DFT results

| Formula | Symmetry | Case | Method | Result |
|---|---|---|---|---|
| tetragonal Cu3SbTe4 (102) | I-42m, No. 121 | slab: large | BEEF-vdW, on RPBE's structures | adsorption energy of H by BEEF-vdW 0.06 eV; adsorption energy of CO by BEEF-vdW -0.59 eV; adsorption energy of H less that of CO by BEEF-vdW 0.65 eV |
| Pd3Au3Zn2Al4 | Immm | (010) surface, slab: large | BEEF-vdW, on RPBE's structures | adsorption energy of H by BEEF-vdW 0.36 eV; adsorption energy of CO by BEEF-vdW -0.41 eV; adsorption energy of H less that of CO by BEEF-vdW 0.77 eV |
| tetragonal Al3ZnCu2PdRh (110) | P4mm, No. 99 | - | BEEF-vdW, on RPBE's structures | adsorption energy of H by BEEF-vdW -0.13 eV |
| cubic AlPt3 (111) | Pm-3m, No. 221 | - | BEEF-vdW, on RPBE's structures | adsorption energy of H by BEEF-vdW -0.40 eV; adsorption energy of OH by BEEF-vdW -0.13 eV; adsorption energy of H less that of OH by BEEF-vdW -0.27 eV |
| tetragonal NiLaGe3 (100) | I4mm, No. 107 | - | BEEF-vdW, on RPBE's structures | adsorption energy of H by BEEF-vdW 0.15 eV; adsorption energy of CH3 by BEEF-vdW 0.73 eV; adsorption energy of H less that of CH3 by BEEF-vdW -0.58 eV |
| rhombohedral Ti5C4O2 (0001) | R-3m, No. 166 | slab: large | BEEF-vdW, on RPBE's structures | adsorption energy of H by BEEF-vdW -0.20 eV |
| Fe3Si | Pm-3n | (211) surface | BEEF-vdW, on RPBE's structures | adsorption energy of H by BEEF-vdW -0.48 eV; adsorption energy of N by BEEF-vdW -0.62 eV; adsorption energy of H less that of N by BEEF-vdW 0.14 eV |
| hexagonal InNi3N (11-22) | P6_3/mmc, No. 194 | - | BEEF-vdW, on RPBE's structures | adsorption energy of H by BEEF-vdW -0.80 eV |
| rhombohedral Sn3ScAg4Te8 (01-12) | R-3m, No. 166 | slab: large | BEEF-vdW, on RPBE's structures | adsorption energy of H by BEEF-vdW 0.37 eV |
| Hf4Al3Ge5 | Pmm2 | (001) surface, slab: large | BEEF-vdW, on RPBE's structures | adsorption energy of H by BEEF-vdW 0.35 eV; adsorption energy of S by BEEF-vdW -1.39 eV; adsorption energy of H less that of S by BEEF-vdW 1.74 eV |
| orthorhombic NiVSi (210) | Pnma, No. 62 | slab: large | BEEF-vdW, on RPBE's structures | adsorption energy of H by BEEF-vdW -0.62 eV; adsorption energy of N by BEEF-vdW -1.11 eV; adsorption energy of H less that of N by BEEF-vdW 0.49 eV |
| SmRh4B4 | P42/nmc | (001) surface | BEEF-vdW, on RPBE's structures | adsorption energy of H by BEEF-vdW -0.50 eV; adsorption energy of CH3 by BEEF-vdW 0.23 eV; adsorption energy of H less that of CH3 by BEEF-vdW -0.73 eV |